We ran RPBE on Pb at the Σ7 (321)[-111] symmetric tilt grain boundary in fcc Al (one solute atom per 1.19 nm²) (remark: only its sign in r2SCAN was checked against measurements) and found that its effect of solute on work of separation, per solute atom, Rice-Wang (positive = cohesion-enhancing, negative = embrittling), without solute rearrangement to other surface sites is -0.70 eV.